The recoil ejection of H2O from the surface of (-111) surface of monoclinic HfO<sub>2</sub>, hydroxylated with 2.3 terminal and 2.3 bridging OH groups per nm², after addition of 6.1 HF per nm² (0.8847 eV recoil of H<sub>2</sub>O as a whole along the outward surface normal, no covalent bonds to the surface, O outermost, 1.31 nm² cell, 0 K, single trajectory) was studied in r2SCAN molecular dynamics (remark: may be off, as the trajectory didn't conserve energy well), where its force pulling the H2O back (at 17.8 fs) equals 0.50 eV/Å, its force pulling the H2O back (at 37.3 fs) equals 0.41 eV/Å, its force pulling the H2O back (at 61.3 fs) equals 0.27 eV/Å and its force pulling the H2O back (at 91.3 fs) equals 0.12 eV/Å.